vitreous SrTiO3, reaction Sr-O + H2 → Sr-H + H-O of one molecule with one Sr-O bond, at one 2.48 Å bond picked as typical, with the attacked Sr bonded to 6 O, and the leaving O to 1 Ti and 3 Sr at angles of 99°, 110° and 149° to the bond, with the molecule beside it, before it reacts
functional: r2SCAN+rVV10
remark: a learned potential made the glass; other bonds change too
internuclear distance r between the attacked strontium and the leaving oxygen: 2.50 Å
distance between the attacked Sr and the attacking H of the molecule: 2.79 Å
H–H separation between the attacking and transferring atoms of the molecule: 0.75 Å
d(O_leaving–H_transferred): 3.12 Å